Simulation summary

[PBEsol+D3(BJ)] CsRbS [R-3m]: formation enthalpy = -1.19 eV/atom